{"compound": "SrAu3Bi3", "space_group": "P63/m, No. 176", "method": "r²SCAN+rVV10", "CIELAB lightness L*": 80, "a*": 2, "CIELAB b*": 1, "C*ab": 2}
{"compound": "PaPd6In", "space_group": "P4/mmm", "method": "r2SCAN", "CIELAB lightness L*": 81, "a*": -1, "CIELAB b*": 2, "C*ab": 2}
{"compound": "Y8IrIn2", "space_group": "C2/m, No. 12", "method": "r2SCAN", "CIELAB lightness L*": 77, "a*": 1, "CIELAB b*": 7, "C*ab": 7}
{"compound": "LaCuSn", "space_group": "F-43m, No. 216", "method": "r2SCAN", "CIELAB lightness L*": 73, "a*": 2, "CIELAB b*": 1, "C*ab": 2}
{"compound": "SrY3Ir8", "space_group": "R3m, No. 160", "method": "r2SCAN", "CIELAB lightness L*": 86, "a*": 0.00, "CIELAB b*": 3, "C*ab": 3}
{"compound": "ScCuGa2", "space_group": "Pnma, No. 62", "method": "r2SCAN", "CIELAB lightness L*": 81, "a*": -1, "CIELAB b*": 1, "C*ab": 1}
{"compound": "ZrPd6Zn", "space_group": "P4/mmm, No. 123", "method": "r2SCAN", "CIELAB lightness L*": 82, "a*": -2, "CIELAB b*": -4, "C*ab": 4}
{"compound": "TaAgAu", "space_group": "P4/nmm, No. 129", "method": "r2SCAN", "CIELAB lightness L*": 82, "a*": -1, "CIELAB b*": 2, "C*ab": 2}
{"compound": "La2Ag4InAl3", "space_group": "P-4m2, No. 115", "method": "r2SCAN", "CIELAB lightness L*": 78, "a*": -3, "CIELAB b*": 8, "C*ab": 9}
{"compound": "FeZn2", "space_group": "Cmcm", "method": "r2SCAN", "CIELAB lightness L*": 79, "a*": 1, "CIELAB b*": 4, "C*ab": 4}
{"compound": "MgZr5Zn4", "space_group": "P4/mmm, No. 123", "method": "r2SCAN", "CIELAB lightness L*": 81, "a*": -1, "CIELAB b*": 3, "C*ab": 3}
{"compound": "MgW2Rh9", "space_group": "P4/mmm, No. 123", "method": "r2SCAN", "CIELAB lightness L*": 85, "a*": -1, "CIELAB b*": -4, "C*ab": 4}
{"compound": "TiCu2Zn3", "space_group": "P4/mmm, No. 123", "method": "r2SCAN", "CIELAB lightness L*": 77, "a*": 3, "CIELAB b*": 6, "C*ab": 7}
{"compound": "Mg2CoAuN", "space_group": "P4/mmm, No. 123", "method": "r2SCAN", "CIELAB lightness L*": 82, "a*": -1, "CIELAB b*": 3, "C*ab": 3}
{"compound": "HfWAl6", "space_group": "P4/mmm, No. 123", "method": "r2SCAN", "CIELAB lightness L*": 77, "a*": 3, "CIELAB b*": -6, "C*ab": 6}
{"compound": "La2Au2Zn3", "space_group": "C2/m, No. 12", "method": "r2SCAN", "CIELAB lightness L*": 82, "a*": 1, "CIELAB b*": 9, "C*ab": 9}
{"compound": "ZrNiCu", "space_group": "Cmcm, No. 63", "method": "r2SCAN", "CIELAB lightness L*": 78, "a*": 0.00, "CIELAB b*": 0.00, "C*ab": 0.00}
{"compound": "Sc4GaSnN2", "space_group": "P-6m2, No. 187", "method": "r2SCAN", "CIELAB lightness L*": 77, "a*": 0.00, "CIELAB b*": 7, "C*ab": 7}
{"compound": "SrBi2", "space_group": "P21/m, No. 11", "method": "r²SCAN+rVV10", "CIELAB lightness L*": 79, "a*": 2, "CIELAB b*": 0.00, "C*ab": 2}
{"compound": "Au2AgAl", "space_group": "P4/mmm, No. 123", "method": "r2SCAN", "CIELAB lightness L*": 92, "a*": -2, "CIELAB b*": 4, "C*ab": 5}
{"compound": "Ir3Te4Se2", "space_group": "C2/m", "method": "r2SCAN", "CIELAB lightness L*": 73, "a*": 2, "CIELAB b*": -4, "C*ab": 4}
{"compound": "YMg2Rh2", "space_group": "P4/mbm, No. 127", "method": "r2SCAN", "CIELAB lightness L*": 78, "a*": 1, "CIELAB b*": -2, "C*ab": 2}
{"compound": "TaNb2W", "space_group": "P4/mmm, No. 123", "method": "r2SCAN", "CIELAB lightness L*": 78, "a*": 1, "CIELAB b*": 1, "C*ab": 1}
{"compound": "ZrRh4Zn3", "space_group": "P4/mmm, No. 123", "method": "r2SCAN", "CIELAB lightness L*": 78, "a*": -1, "CIELAB b*": 0.00, "C*ab": 1}